DFT results

A Zn atom (bonded to 4 O; 3.09 Å from the defect) at interstitial H (charge +1; as a hydroxyl; nearest metals Zn at 2.5 Å, Ga at 2.7 Å, In at 2.8 Å, Zn at 2.9 Å and Zn at 3.0 Å) in underdense amorphous InGaZnO$_4$ of density 5.53 g/cm³ was studied in LAK on r2SCAN geometries (remark: such values missed their lab check; a learned potential made the glass; the sign means little, as η is near 1), where its ⁶⁷Zn quadrupole coupling constant (C_Q) equals 18.8 MHz.
Within DFT-r2SCAN, a Zn atom (bonded to 5 O; 3.62 Å from the defect) at interstitial H (charge -1; as H on metal; nearest metals Zn at 1.7 Å, Zn at 1.7 Å, Zn at 2.8 Å, Ga at 2.8 Å and Zn at 3.1 Å) in non-crystalline Ga-Zn oxide of metal composition Ga:Zn = 1:2 (remark: such values missed their lab check; a learned potential made the glass; usually not the lowest form at this charge) is found to have a ⁶⁷Zn quadrupole coupling constant (C_Q) of -22.8 MHz and an EFG tensor asymmetry of 0.72.
Within r2SCAN with semicore states, a Zn atom (bonded to 4 O at 1.91 to 2.00 Å) (the higher in coupling of 2 such) in a-In–Ga–Zn–O with cation ratio In:Ga:Zn = 4:2:3 (pristine structure from quench run 3) (remark: such values missed their lab check; a learned potential made the glass) is found to have a ⁶⁷Zn quadrupole coupling constant (C_Q) of 18.8 MHz.
A Zn atom (bonded to 4 O; 3.44 Å from the defect) at interstitial H (charge -1; as H on metal; nearest metals Zn at 1.6 Å, Zn at 1.7 Å, Zn at 2.7 Å, Zn at 2.7 Å and Zn at 2.8 Å) in non-crystalline In-Zn oxide of metal composition In:Zn = 1:5 was studied in DFT-r2SCAN (remark: such values missed their lab check; a learned potential made the glass; usually not the lowest form at this charge), where its ⁶⁷Zn quadrupole coupling constant (C_Q) equals 26.3 MHz and its EFG tensor asymmetry equals 0.48.
Within HSE06 on r2SCAN geometries, a Zn atom (bonded to 4 O; 3.65 Å from the defect) at an O vacancy (charge 0; the missing O was bonded to 1 In and 3 Zn; nearest metals Zn at 1.7 Å, Zn at 1.9 Å, In at 2.2 Å, Zn at 2.4 Å and Zn at 3.1 Å) in non-crystalline In-Zn oxide of metal composition In:Zn = 1:3 (remark: such values missed their lab check; a learned potential made the glass; it may ionize in a larger cell) is found to have a ⁶⁷Zn quadrupole coupling constant (C_Q) of 41.5 MHz.
Within HSE06 on r2SCAN geometries, a Zn atom (bonded to 4 O; 3.75 Å from the defect) at an O vacancy (charge +2; the missing O was bonded to 4 Zn; nearest metals Zn at 2.4 Å, Zn at 2.5 Å, Zn at 2.5 Å, Zn at 2.7 Å and Zn at 3.6 Å) in non-crystalline Ga-Zn oxide of metal composition Ga:Zn = 1:5 (remark: such values missed their lab check; a learned potential made the glass) is found to have a ⁶⁷Zn quadrupole coupling constant (C_Q) of 29.9 MHz.
Within LAK on r2SCAN geometries, a Zn atom (bonded to 4 O; 2.55 Å from the defect) at interstitial H (charge -1; as a hydroxyl; nearest metals Zn at 2.5 Å, In at 2.5 Å, Zn at 2.6 Å, Zn at 2.6 Å and In at 2.7 Å) in a-In–Ga–Zn–O with cation ratio In:Ga:Zn = 1:1:4 (remark: such values missed their lab check; a learned potential made the glass; it may ionize in a larger cell; metals trap two of the electrons, and in HSE06 such forms are almost never as stable as charge +1; includes a lasting rearrangement of the glass) is found to have a ⁶⁷Zn quadrupole coupling constant (C_Q) of 14.4 MHz.
A Zn atom (bonded to 4 O; 3.29 Å from the defect) at an O vacancy (charge 0; the missing O was bonded to 3 Ga; nearest metals Ga at 1.4 Å, Ga at 1.6 Å, Ga at 3.3 Å, Zn at 3.3 Å and Zn at 3.3 Å) in amorphous In-Ga-Zn oxide (In:Ga:Zn = 1:3:2) was studied in DFT-r2SCAN (remark: such values missed their lab check; a learned potential made the glass; the sign means little, as η is near 1), where its ⁶⁷Zn quadrupole coupling constant (C_Q) equals 24.1 MHz and its EFG tensor asymmetry equals 0.93.
Within DFT-r2SCAN, a Zn atom (bonded to 4 O; 3.13 Å from the defect) at interstitial H (charge +1; as a hydroxyl; nearest metals Zn at 2.2 Å, Zn at 2.4 Å, Zn at 2.5 Å, Ga at 2.5 Å and In at 2.7 Å) in amorphous In-Ga-Zn oxide (In:Ga:Zn = 1:1:2) (remark: such values missed their lab check; a learned potential made the glass) is found to have a ⁶⁷Zn quadrupole coupling constant (C_Q) of 19.6 MHz and an EFG tensor asymmetry of 0.19.
Within DFT-r2SCAN, a Zn atom (bonded to 4 O; 2.46 Å from the defect) at interstitial H (charge +1; as a hydroxyl; nearest metals Zn at 2.4 Å, Zn at 2.5 Å, Zn at 2.7 Å, Ga at 2.9 Å and In at 2.9 Å) in a-In–Ga–Zn–O with cation ratio In:Ga:Zn = 1:3:6 (remark: such values missed their lab check; a learned potential made the glass) is found to have a ⁶⁷Zn quadrupole coupling constant (C_Q) of 13.7 MHz and an EFG tensor asymmetry of 0.75.
A Zn atom (bonded to 4 O; 2.61 Å from the defect) at an O vacancy holding two H (charge +2; as one H on metal and a hydroxyl; the missing O was bonded to 2 In and 1 Ga; nearest metals Ga at 1.8 Å, In at 2.2 Å, In at 2.4 Å, Ga at 3.4 Å and Zn at 3.5 Å) in amorphous In-Ga-Zn oxide (In:Ga:Zn = 3:1:2) was studied in LAK on r2SCAN geometries (remark: such values missed their lab check; a learned potential made the glass), where its ⁶⁷Zn quadrupole coupling constant (C_Q) equals 20.8 MHz.